- InGaSSe (Pm): HSE06+D3 cell volume per atom 26.0 Å³/atom
- magnesium vanadium oxide Mg₃V₂O₈ (Cmce), ε_[001] = +1.2%, uniaxial: PBE0 computed direct band gap 5.750 eV [observed: unstrained Mg3V2O8 (Cmce): optical gap 3.85 eV (fundamental absorption boundary, optical absorption)]
- Si3Ge2C (Imm2): revTPSS DOS within ~0.4 eV of EF 0.092 states/eV per atom
- SnGeBi₂Te₅ (R3m), ε_[1-100] = +1.6%, uniaxial: HSE computed direct band gap 0.422 eV